Q: What does r2SCAN+SOC give for a (11-20) slab of CGaTi2 (R-3m) (9.1 Å thick layer)?
A: The theoretical E_gap is 0.0 eV.